First-principles data

WNi6Zn (space group #123), (001) biaxial strain, ε = -1% | PET-OMat-S (machine-learned potential) | energy relative to the unstrained structure 1.996 meV per atom | average in-plane stress (σ_xx + σ_yy)/2 (tensile > 0) -2.826 GPa
ScZr2Mg (space group #119) | GGA-PBEsol | product of resistivity and electron mean free path, averaged over directions 13.66 10⁻¹⁶ Ω m² | basal-plane resistivity scaling figure of merit (ρ_0λ) 12.23 10⁻¹⁶ Ω m² | c-axis resistivity scaling figure of merit (ρ_0λ) 17.83 10⁻¹⁶ Ω m² | Voigt-Reuss-Hill Poisson ratio ν_VRH 0.281 | aggregate compressional wave velocity V_P 5.086 km s⁻¹ | speed of sound (shear waves, polycrystal) 2.805 km s⁻¹